Calculated properties

## CH3CH2I adsorbed on Ru(0001) precovered with 1.3 PhEt per nm², 1.59 nm² cell, PhEt: ethylbenzene
rev-vdW-DF2 results
remark: this method missed its lab check on clean surfaces
binding energy to the surface (negative if bound): -1.23 eV